Computed values

rev-vdW-DF2 gives a GaSe-type In₂SeTe homobilayer with Se-terminated inner faces and Te-terminated outer faces in AbbA BccB stacking, In pairs in the middle of each layer (stacking order: bottom → top, anions: uppercase) (remark: not checked against measurements) a valence band maximum relative to the vacuum above of -5.371 eV and a conduction band minimum relative to the vacuum above of -4.606 eV.
transition-state theory with Eckart tunneling on PW6B95-D3(BJ)//ωB97X-D3(BJ) gives Al(C₂H₅)(CH₃O)₂ + CH₃OH → Al(CH₃O)₃ + C₂H₆ (gas-phase protonolysis) (remark: the same calculation in ωB97M-V missed its lab check on rates; overstated, as the saddle lies below the reactants) a log10 of the rate constant in cm³ molecule⁻¹ s⁻¹ (100 °C, high-pressure limit) of -13.4, a log10 of the rate constant in cm³ molecule⁻¹ s⁻¹ (200 °C, high-pressure limit) of -13.7, a log10 of the rate constant in cm³ molecule⁻¹ s⁻¹ (300 °C, high-pressure limit) of -13.8 and a log10 of the rate constant in cm³ molecule⁻¹ s⁻¹ (400 °C, high-pressure limit) of -13.9.
PBEsol on r²SCAN geometries predicts that vacancy-mediated migration of Au in hafnium carbide [Fm3̄m] (replacing hafnium, with a hafnium-site vacancy as its partner) (remark: not checked against measurements; an upper bound; a lower path may be missing; activation energies built on it missed their lab check) has a migration barrier (in all three dimensions) of 5.14 eV and a top of the highest hop in which the guest moves (above the lowest guest-vacancy pair) of 4.91 eV.
HSE06 on r²SCAN geometries predicts that an O atom (neighbours Ga at 1.86 Å (which has 4 O), Ga at 1.93 Å (5 O), Ga at 2.02 Å (5 O); 2.68 Å from the defect) at an O vacancy with one H 2.9 Å away (charge 0; as H on metal; the missing O was bonded to 3 Ga; the metals nearest to the vacant site are Ga at 1.4 Å, Ga at 1.8 Å, Ga at 2.6 Å, Ga at 3.4 Å and Ga at 3.5 Å) in amorphous Ga₂O₃ (a-Ga₂O₃) (remark: not checked against measurements; a learned potential made the glass; this form is never the stable one in HSE06) has an isotropic ¹⁷O hyperfine coupling of -85.0 MHz, a principal ¹⁷O hyperfine value (smallest in size) of -61.0 MHz, a principal ¹⁷O hyperfine value (middle in size) of -62.0 MHz and a principal ¹⁷O hyperfine value (largest in size) of -131 MHz.
r2SCAN gives an O atom (bonded to 1 In, 2 Ga and 1 Zn at 1.87 to 2.25 Å) in a-InGaZnO (In:Ga:Zn = 1:2:1) (undefected host, quenched structure no. 6) (remark: such values missed their lab check; a learned potential made the glass) a quadrupole coupling C_Q of ¹⁷O of 1.64 MHz and a field-gradient asymmetry η of 0.89.
TASK gives an O vacancy with 2 N in place of 2 O beside it near the interface of orthorhombic Hf0.5Zr0.5O2(100) on amorphous SiO2 (offset 0.3 Å from interface no. 1 toward the interior of the orthorhombic Hf₀.₅Zr₀.₅O₂) (remark: one site in one model; the defect moves or rebonds away from this site; the same calculation in HSE06 missed its lab check) a transition level above valence band of orthorhombic Hf0.5Zr0.5O2 (+6/+5) of 0.73 eV.
PBEsol predicts that a P dopant on a S site next to a N dopant on a S site in 2H-molybdenum disulphide [P6₃/mmc] (2H, expt. lattice, q = 0, defect point group C_3v) (remark: the structure may be metastable in r2SCAN) has a mean distance from N to 3 Mo neighbours (for the defect's N) of 2.002 Å and a bond length P-N (at the defect) of 2.004 Å.
r²SCAN+rVV10 predicts that a gain peak (mostly the O-H stretch of weakly hydrogen-bonded OH bonded to Si) in the infrared difference spectrum (after less before, reacting groups only, field normal to the surface, 20 cm-1 line width) of the step Si-O-H* + HfCl4 → Si-O-HfCl3* + HCl (earlier: SiCl4 binds at O-H and loses Cl as HCl, then H2O replaces the grafted group's Cl with OH, releasing HCl (three times)) on α-cristobalite SiO₂(101) with a single-silanol density of 4.9 nm⁻² (1.6 nm² per periodic cell) (remark: such values missed their lab check in r2SCAN+rVV10; the product may have lower forms) has a harmonic wavenumber of 3603 cm-1.
PBEsol gives InN [P63mc] (wurtzite structure, in shear on (0001) along [2-1-10], other stresses relaxed) (remark: the same calculation in r2SCAN missed its lab check) an ideal shear strength (first peak of the true stress) of 8.57 GPa.
optB88-vdW on rev-vdW-DF2 geometries gives an ordered monolayer of the sulfonic acid C12H26O3S (R-SO3H → RSO3* + ½ H2, R = dodecyl) on bare Al(111) (4.84 molecules per nm², 1 per cell) (remark: not checked against measurements; a thicker slab binds a little more weakly) a reaction energy per molecule (from the uncoated surface and the gas, negative if favourable) of -3.51 eV.
HSE06-D3(BJ)//r²SCAN+rVV10 gives the reaction In(CH3)2* → InCH3* + CH3* (decomposition of an adsorbed fragment; the group's CH3 moves to a surface Al atom that is three or more bonds from its site, and its In atom bonds to a surface N atom that is two bonds from its site) at two bonded surface atoms (Al-H and N-In(CH3)2) on AlN(101̄0), otherwise clean (A_cell = 1.23 nm²) (remark: r2SCAN+rVV10 missed its lab check on barriers; the saddle may be that of another motion) an activation barrier of 0.11 eV and a reverse barrier of 0.38 eV.
rev-vdW-DF2//r²SCAN+rVV10 predicts that initially pristine MgO (100), with 2.8 O per nm² replaced by S (1.41 nm² slab cell) has a shift of the vacuum level from the unmodified surface (against the potential deep in the slab) of 1.70 eV.
BEEF-vdW on rescaled rev-vdW-DF2 geometries gives inward transport of oxygen atoms at the (100)-oriented palladium surface (O areal density 1.6 nm⁻², from the energetically preferred site in the top 2.15 Å to that 2.15–4.3 Å below the surface) (remark: not checked against measurements; not the effective barrier, as the route passes a lower minimum that would trap the atom) an energy of the saddle point relative to the starting site (without zero-point energy) of 1.17 eV.
rev-vdW-DF2 gives a bilayer of BiTeCl (Te-Bi-Cl from the bottom) on BiTeCl (Cl-Bi-Te from the bottom) sliding from AcB CbA to AcB AcB stacking (sites lettered from the bottom, anions in capitals) (remark: not checked against measurements; sensitive to the choice of valence shells) an interlayer binding energy (in AcB AcB stacking) of 17.02 meV/Å², a sliding barrier (out of AcB AcB stacking) of 32.99 meV per unit cell, a sliding barrier per area (out of AcB AcB stacking) of 2.109 meV/Å², a sliding barrier (out of AcB CbA stacking) of 15.07 meV per unit cell and a peak interlayer shear stress (out of AcB AcB stacking) of 418 MPa.
r²SCAN+rVV10 predicts that an O atom (bonded to N) of intact adsorbed NO on clean Cu(100) (adsorption density 0.99 nm⁻²) has a bond length O-N of 1.23 Å and a height above the adsorbate-free surface's top heavy atom of 2.3 Å.
DD-PBE0 on HSE06 geometries gives an O vacancy next to a Si dopant on a Hf site in HZO [Pc] (polar orthorhombic phase, Hf and Zr in alternate (001) planes, charge -1, spin 1/2, on the O site with 2 Hf and 1 Zr at a mean 2.11 Å, about C1 symmetry, nucleus: O with 1 Hf at 2.02 Å and 2 Zr at 2.03 to 2.10 Å, 3.1 Å from the atom with the most spin) an isotropic ¹⁷O hyperfine coupling a of -11.5 MHz, an axial ¹⁷O hyperfine coupling b (A∥ = a + 2b) of -1.25 MHz, a quadrupole coupling eQVzz/h of ¹⁷O of -0.93 MHz and a net spin on the atom (in its Voronoi cell) of 0.022 electrons.
r2SCAN gives an O atom (bonded to 3 In and 1 Ga at 2.04 to 2.27 Å) in non-crystalline In-Ga oxide of metal composition In:Ga = 3:1 (undefected host, quenched structure no. 5) (remark: such values missed their lab check; a learned potential made the glass; the sign means little, as η is near 1) a quadrupole coupling C_Q of ¹⁷O of 2.11 MHz and a field-gradient asymmetry η of 0.96.
PBEsol predicts that interstitial N at the coincidence interface of B20 CoSi(001) with bcc Ta(110) (solute coverage 1 atom per 1.15 nm², 6:15 coincidence cell, 1° rotation, Ta strained 2.7% and -3.2%) (remark: the same calculation in r2SCAN missed its lab check; an idealized interface, with no sites tried inside the Ta; the interface was relaxed in a higher electronic state; the conductor would break within itself first) has a Rice-Wang change in the work of separation per solute atom (negative if embrittling) (solute on the Ta fracture surface) of -0.75 eV.
r²SCAN+rVV10 gives the reaction Mg-O + HF → Mg-F + H-O of one molecule with one Mg-O bond in non-crystalline MgAl₂O₄ (one scissile bond of 2.01 Å picked for a low-energy TS, attacked Mg centre bearing 5 O, departing O bearing 2 Al and 1 Mg at 98° and 151° to the scissile bond) (remark: a learned potential made the glass; other bonds change too) a zero-point correction to the energy of the molecule beside the bond before it reacts (relative to the free gas and the empty glass) of 0.05 eV.
r²SCAN+rVV10 predicts that the reaction Si-Si + CH3OH → Si-OCH3 + H-Si of one molecule with one Si-Si bond in hydrogenated amorphous SiC with 42 atomic percent hydrogen (simulated as Si₄₀C₄₄H₆₀) (selected typical bond: 2.38 Å, target Si coordination: 3 C and 1 Si, leaving Si coordination: 3 C and 1 Si, angles to the bond at the leaving atom: 97°, 109°, 115°) (remark: this method missed its lab check on reaction energies; the glass is a bond-switching model; other bonds change too) has a reaction energy (from the free gas and the empty glass, negative if favourable) of 0.77 eV.
rev-vdW-DF2 predicts that the surface step N₂H₄* + I* → NH₂NH* + HI* on an Mo(110) slab carrying 5.3 preadsorbed I atoms per nm² (slab cell with a surface area of 1.12 nm²) (remark: the barrier may be too high, as the path starts above the reactants' lowest state) has a N-H distance in the transition state (breaking bond) of 1.94 Å, a H-I distance in the transition state (forming bond) of 1.68 Å, a magnitude of the transition state's imaginary frequency (rigid slab) of 249 cm-1, a net Bader charge on the adsorbate in the transition state of -0.52 e and a zero-point correction to the forward barrier of -0.19 eV.
transition-state theory on rev-vdW-DF2//r²SCAN+rVV10 gives the ligand transfer O* + MoF6 → O-MoF5* + F*, which hands F to a top Y atom (originally bonded to 5 O) on bare bixbyite-type Y₂O₃(111) (1.94 nm² slab cell) (remark: not checked against measurements; a higher saddle may lie on the way; the barrier may be largely the molecule's release from another site) a log10 of the rate constant of crossing the barrier in s⁻¹ (from the adsorbed state, 150 °C) of 5.0, a log10 of the rate constant of crossing the barrier in s⁻¹ (from the adsorbed state, 250 °C) of 6.6 and a log10 of the rate constant of crossing the barrier in s⁻¹ (from the adsorbed state, 350 °C) of 7.6.
HSE06 ΔSCF on r²SCAN geometries gives a C dopant on a N site next to a Be dopant on a B site in cubic boron nitride (charge 0, atom: B with 1 C at 1.55 Å and 3 N at 1.55 to 1.61 Å, 1.5 Å from the defect) (remark: such values missed their lab check, which had only other elements) a core-level B 1s binding-energy shift (relative to the perfect crystal) of -0.73 eV.
r2SCAN gives wurtzite CdSe (P6₃mc) with an I-for-Se substitution of 6.25%, 1.1×10²¹ per cm³ (ordered neutral dopants, r2SCAN+rVV10 lattice parameters of the pristine host, spin-orbit coupling neglected) (remark: the same calculation in HSE06 missed its lab check) a calculated change in the band gap (undoped host with as many electrons in jellium) of -0.033 eV, a rise of the absorption edge (undoped host with as many electrons in jellium) of 1.533 eV, an optical effective mass (undoped host with as many electrons in jellium) of 0.469 m_e and a unscreened plasma energy (undoped host with as many electrons in jellium) of 1.80 eV.